| Crystal | System | Theory | Remark | Mean energy of the second-lowest minority-spin Nb d level in the conduction band above the valence band edge [eV] | Lower edge of the second-lowest minority-spin Nb d band in the conduction band relative to the VBM [eV] | Upper edge of the second-lowest spin-minority Nb d level lying in the CB, above E_VBM [eV] | Niobium (Nb) d level filling, second-lowest minority-spin level in the conduction band [%] | Percentage of the second-lowest minority-spin Nb d level in the conduction band localized on Nb [%] |
|---|---|---|---|---|---|---|---|---|
| InGaZnO4 (R3m) with Nb on 6.25% of the In sites (7.7×10²⁰ cm⁻³) | crystal with Ga and Zn in separate layers, periodic array of neutral dopants, at the undoped r2SCAN lattice, site symmetry 3m, no spin-orbit coupling | DFT (r2SCAN) | not checked against measurements; another form is close in energy, and other methods may prefer it; its carriers are neither clearly free nor bound | 4.47 | 4.29 | 4.72 | 0.0 | 52 |